{"formula": "CO on the Si-terminated C49-TiSi2(021) surface (a < c < b)", "xc": "r²SCAN+rVV10//rev-vdW-DF2", "remark": "the same calculation in rev-vdW-DF2 missed its lab check", "adsorption energy (negative if bound) [eV]": -1.14, "formation energy (against CH4(g), H2O(g) and H2(g)) [eV]": 1.93}
{"formula": "two-atom system of uncharged C and Ag in free space", "case": "lowest electronic state found, relative to the separated-atom limit", "xc": "scalar-relativistic ωB97M-V", "remark": "not checked against measurements", "interaction energy (0.15 Å apart) [eV]": 9286.7, "interaction energy (0.2 Å apart) [eV]": 5469.0, "interaction energy (0.25 Å apart) [eV]": 3437.8, "interaction energy (0.3 Å apart) [eV]": 2249.5, "interaction energy (0.35 Å apart) [eV]": 1532.8, "interaction energy (0.4 Å apart) [eV]": 1086.3}
{"formula": "V2B3", "sg": "Cmcm", "xc": "LAK", "remark": "not checked against measurements", "ballistic conductance per area (across the (111) plane) [×10¹⁵ S/m²]": 0.767, "ballistic conductance per area (mean over all planes) [×10¹⁵ S/m²]": 0.744}
{"formula": "α-cristobalite SiO2(101) surface with 4.9 single silanols/nm²", "case": "etch step (*O)SiF3 + NH3(g) → *OH + SiF3(NH2)(g) (NH3 breaking the last Si-O back bond; once the site has reacted with 2 HF), periodic slab with a lateral area of 1.63 nm²", "xc": "HSE06-D3(BJ)//r²SCAN+rVV10", "lowest unoccupied level of the slab (after the step, with any gaseous product gone, relative to vacuum) [eV]": -1.28}
{"formula": "electron-impact dissociative attachment of CrO2Br2 gas forming CrO2Br and Br⁻", "xc": "PBE0-D3(BJ)//ωB97X-D3(BJ)", "remark": "not checked against measurements; the double hybrid and the other functionals disagree", "thermochemical threshold energy at 0 K [eV]": -0.89}
{"formula": "CH2CH on CH-precovered Rh(111) (4.0 CH/nm²)", "case": "simulation cell of 1.01 nm² in the surface plane", "xc": "rev-vdW-DF2", "remark": "this method missed its lab check on clean surfaces", "formation energy (against CH4(g) and H2(g)) [eV]": 1.66, "change in adsorption energy from the clean surface (positive if weaker) [eV]": 0.11}
{"formula": "Ga2O3 (amorphous)", "case": "O atom (neighbours Ga at 1.84 Å (which has 4 O), Ga at 1.85 Å (4 O), Ga at 1.88 Å (4 O); 3.72 Å from the defect) at an O vacancy holding one H (charge +1; as H on metal; the missing O was bonded to 3 Ga; nearest metals Ga at 1.7 Å, Ga at 1.9 Å, Ga at 2.1 Å, Ga at 3.3 Å and Ga at 3.4 Å)", "xc": "DFT (r2SCAN)", "remark": "not checked against measurements; a learned potential made the glass; without the cell's charged background, about 0.2 eV higher per unit of positive charge; with the core hole its sign may differ", "initial-state O 1s binding-energy shift (relative to its element's mean in the defect-free film) [eV]": 0.48, "initial-state O 1s binding-energy shift (relative to the same atom without the defect) [eV]": 0.61}
{"formula": "Cu2O(100) with a bridging OH density of 5.6 nm⁻², as a model of the native oxide on Cu", "case": "reaction SiMe3(NMe2) → SiMe3* + NMe2* (with further changes of bonds; SiMe3(NMe2) = (dimethylamino)trimethylsilane), A = 1.43 nm², P = 10 Pa", "xc": "transition-state theory on r²SCAN+rVV10", "remark": "this method missed its lab check on sticking probabilities; other bonds change too; with estimated vibrations", "log10 of the net rate per site in s⁻¹, ignoring competing reactions (150 °C)": -8.8, "log10 of the net rate per site in s⁻¹, ignoring competing reactions (250 °C)": -7.4, "log10 of the net rate per site in s⁻¹, ignoring competing reactions (350 °C)": -6.5, "log10 of the net rate per site in s⁻¹, ignoring competing reactions (450 °C)": -6.0}
{"formula": "rutile TiO2 with 2 Sc for Ti and 1 O vacancy in 12 formula units", "case": "lowest arrangement found, stress-free, space group Pm, the ideal rutile cell's axes a ≤ b", "xc": "DFT (LDA)", "remark": "the same calculation in PBEsol on the r2SCAN+rVV10 structure missed its lab check; the rutile cell can't hold a distortion that may lower it", "optical permittivity along a": 6.33, "optical permittivity along b": 6.33, "optical permittivity along c": 7.11}
{"formula": "clean molybdenum (110) surface", "case": "reaction MoO2Cl2 → MoO2Cl* + Cl* at a full inhibitor layer of ethanethiol (bound by EtSH → C2H5S* + ½ H2; 5.9 per nm²), less one molecule per cell,, lateral cell area: 1.54 nm²", "xc": "optB88-vdW//r²SCAN+rVV10", "remark": "not checked against measurements; from a constrained structure, not a true saddle; the top may be a constrained point on the way into the layer", "transition-state energy (relative to the separated reactants) [eV]": -1.08}
{"formula": "Mo3Si", "sg": "Pm-3n", "case": "interstitial H, most stable site, H next to 4 Mo", "xc": "DFT (r2SCAN)", "remark": "rough, from a coarse k-mesh", "relaxation volume [Å³]": 3.4}
{"formula": "InGaZnO4 (amorphous)", "case": "O atom (neighbours Ga at 1.87 Å (which has 4 O), Ga at 1.93 Å (5 O), In at 2.09 Å (5 O); 2.91 Å from the defect) at an O vacancy holding one H (charge +1; as H on metal; the missing O was bonded to 2 In and 1 Ga; nearest metals Ga at 1.8 Å, In at 2.2 Å, In at 3.0 Å, Ga at 3.7 Å and Ga at 3.7 Å)", "xc": "LAK on r²SCAN geometries", "remark": "such values missed their lab check; a learned potential made the glass", "quadrupole coupling C_Q of ¹⁷O [MHz]": 4.18, "field-gradient asymmetry η": 0.22}